Rh2AgSe4 (I41/amd), Cl substituting for Se, 1 in 16 by r²SCAN → electronic density of states near the Fermi level (within about 0.4 eV) 0.449 states/eV per atom
Au12Ag3Ga (#123), neutral antisite Au on the Ag sublattice (Au_Ag) (site 1 of 2), 32-atom cell by GGA-PBEsol → electronic density of states near the Fermi level (within about 0.4 eV) 0.320 states/eV per atom
Hf3Zr5N8 (#156) by GGA-PBEsol → electronic density of states near the Fermi level (within about 0.4 eV) 0.259 states/eV per atom, VRH shear modulus G 164.3 GPa, VRH Young's modulus 409.8 GPa, elastic stiffness constant C11 520.5 GPa, elastic stiffness constant C12 150.6 GPa, elastic stiffness constant C13 132.6 GPa
La2CuZn4Al3 (#115), Cd-on-Al substitution (Cd_Al) (4-fold site), 6.67% Cd by optB86b-vdW → electronic density of states near the Fermi level (within about 0.4 eV) 0.483 states/eV per atom
ScTi5N6 (#12), C-on-N substitution (C_N) (site 2 of 2), 1 in 24 by HSE → electronic density of states near the Fermi level (within about 0.4 eV) 0.294 states/eV per atom
Ca3CoRhO6 (#167) by r²SCAN (remark: doubtful: the run may have ended in a false, metastable or unconverged electronic or spin state) → electronic density of states near the Fermi level (within about 0.4 eV) 0.402 states/eV per atom, spin polarization around the Fermi energy -79.99 %
BaOsO3 (#221), Sb-on-Os substitution (Sb_Os), 1 in 7 by r²SCAN → electronic density of states near the Fermi level (within about 0.4 eV) 0.269 states/eV per atom, spin polarization around the Fermi energy -20.62 %, cell spin magnetic moment 12.69 μ_B, largest single-site spin moment (m_max) 1.146 μ_B
TiMn3 (#156), neutral Mn vacancy (V_Mn) (site 4 of 5), 36-atom cell by GGA-PBEsol → electronic density of states near the Fermi level (within about 0.4 eV) 1.288 states/eV per atom, spin polarization around the Fermi energy 1.99 %, cell spin magnetic moment 9.202 μ_B, largest single-site spin moment (m_max) 2.813 μ_B
YCu4Ga (#65), neutral antisite Ga on the Cu sublattice (Ga_Cu) (8-fold site), 36-atom cell by GGA-PBEsol → electronic density of states near the Fermi level (within about 0.4 eV) 0.472 states/eV per atom
Co5Pd4Ni (#156), Pt-on-Co substitution (Pt_Co) (site 3 of 5), 5% Pt by r²SCAN → electronic density of states near the Fermi level (within about 0.4 eV) 0.879 states/eV per atom, spin polarization around the Fermi energy -67.51 %, cell spin magnetic moment 45.69 μ_B, largest single-site spin moment (m_max) 2.166 μ_B
La2Zn2In3 (#11) by GGA-PBEsol → electronic density of states near the Fermi level (within about 0.4 eV) 0.511 states/eV per atom
TaNb3As2P2 (#5) by r2SCAN+rVV10 → electronic density of states near the Fermi level (within about 0.4 eV) 0.223 states/eV per atom
W4Mo2C3 (#8), neutral W vacancy (V_W) (site 1 of 3), 27-atom cell by HSE12s → electronic density of states near the Fermi level (within about 0.4 eV) 0.407 states/eV per atom
Sc8Se (#189), neutral Sc vacancy (V_Sc) (12-fold site), 27-atom cell by r²SCAN → electronic density of states near the Fermi level (within about 0.4 eV) 1.084 states/eV per atom
NbPt12Al3 (#123), Cd-on-Al substitution (Cd_Al) (site 2 of 2), 1 in 6 by GGA-PBEsol → electronic density of states near the Fermi level (within about 0.4 eV) 0.497 states/eV per atom
BaAg10Zn2 (#2), neutral antisite Zn on the Ag sublattice (Zn_Ag) (site 1 of 6), 26-atom cell by r2SCAN+D4 → electronic density of states near the Fermi level (within about 0.4 eV) 0.310 states/eV per atom